First-principles data

We ran HSE06 on the Al_Zr–Ta_Hf pair in ordered Hf0.5Zr0.5O2 (Pc) (polar orthorhombic phase, Hf and Zr in alternate (001) planes, charge -1, spin 1/2, about C1 symmetry, nucleus: Zr with 7 O at 2.05 to 2.31 Å, 3.43 Å from the atom with the most spin) (remark: hardly checked against measurements for such a metal; the isotropic part is numerically unsure by about 3 MHz; the isotropic part lacks core polarization) and found that its isotropic ⁹¹Zr hyperfine coupling a is -3.40 MHz.
We ran r2SCAN on an In atom (with a share of the trapped electrons; neighbours O at 2.08, 2.23, 2.29 and 2.34 Å; nearest metal In at 2.87 Å; 2.04 Å from the defect) at an O vacancy holding one H (charge -1; as H on metal; the missing O was bonded to 4 In; nearest metals In at 2.0 Å, In at 2.1 Å, In at 2.3 Å, In at 2.4 Å and In at 3.8 Å) in indium gallium oxide (amorphous, 1 In per 1 Ga) (remark: not checked against measurements; a learned potential made the glass; it may ionize in a larger cell; metals trap two of the electrons, and in HSE06 such forms are almost never as stable as charge +1; without the cell's charged background, about 0.2 eV higher per unit of positive charge; with the core hole its sign may differ) and found that its initial-state In 1s binding-energy shift (relative to its element's mean in the defect-free film) is -0.17 eV and its initial-state In 1s binding-energy shift (relative to the same atom without the defect) is -0.12 eV.